Calculated properties

formula; symmetry; system; theory; remark; result
ordered Hf0.5Zr0.5O2; Pc; N at the O position, orthorhombic (polar), (001) planes occupied alternately by Hf and Zr, defect charge +2, O site with CN = 3, C1 local symmetry; RPBE at r2SCAN's lattice; -; bond length N-O (at the defect) 1.407 Å
amorphous InGa3Zn2O8 with an amorphous Al2O3 overlayer; -; "Ga atom (bonded to 4 O at 1.85 to 1.97 Å; 3.0 Å from the defect's centre; 0.1 Å into the amorphous Al2O3 from the interface) at an O vacancy (charge +2; 1.9 Å into the amorphous Al2O3 from the interface) in a stack"; r2SCAN ΔSCF on HSE06 geometries; "atoms' shifts narrowly missed their lab check; one small model of the interface; includes this model's interface dipole"; core-level Ga 2p binding-energy shift (relative to the mean line inside the amorphous InGa3Zn2O8 without the defect) 1.23 eV
gallium on the hafnium site near the interface of a-HfO2 on a-InGaZn4O7; -; site in the amorphous HfO2 film, 6.0 Å off interface 2, CN = 6 (O); TASK; "one site in one model; a metastable level in HSE06; involves a charge at which the stack's own anions bond to each other; a charge may be bound only by the small cell; the same calculation in HSE06 missed its lab check"; transition level above valence band of amorphous InGaZn4O7 (+1/0) 1.02 eV
hexagonal lanthanum(III) oxide; P-3m1; C at the O position, total spin moment of 0 μB in the +6 charge state and 1 μB in the +5 charge state, with a metastable structure in the +5 charge state; DFT-r2SCAN; "it has rearranged away from the named sites; one charge is never the lowest (negative U); an unsure charge correction; one vibration describes it poorly; the host also self-traps holes; such values missed their lab check"; emission width at 0 K (hole capture at charge +5) 0.37 eV
KNbO3(001) thin-film capacitor (polar tetragonal P4mm phase) with Ru-terminated RuAl(001) electrodes at zero bias (short circuit); -; 16 cation planes thick, ending in NbO2 below and KO above, CsCl-type RuAl strained to fit the film, abrupt single-domain model, polarized toward the top interface, at the interface that the polarization points away from; r2SCAN+rVV10; "not checked against measurements; the electrode is strained by up to 5.8%"; "distance from the film's outermost cations to the electrode's first plane 2.11 Å; buckling of the electrode's first plane 0.00 Å; Bader charge of the nearer half of the electrode 0.76 e/nm²; mean Bader charge of the film's outermost O -1.17 e; greatest height of the film's O beyond its outermost cations 0.02 Å"
the gas-phase dissociation SePhCl → SeCl + Ph; -; -; B2GP-PLYP-D3(BJ)//ωB97X-D3(BJ); not checked against measurements; bond dissociation energy at 0 K 3.16 eV
interstitial H in amorphous In2O3 (in cells of 150 atoms); -; -; HISS; "a learned potential made the glass; the activation energy is too high, to judge by measurements on In-Ga-Zn oxides"; standard deviation over samples of the long-range migration barrier from the deepest site (charge +1) 0.11 eV
SiH2(NHtBu)2 adsorbed on bare Pd(111); -; coverage 0.61 per nm², reacted: split into SiC8H20N2 (on Pd) and 2 × H (on Pd), 2 Si-H bonds opened; r2SCAN+rVV10; this method missed its lab check; reactive adsorption energy from the gas (negative if exothermic) -4.48 eV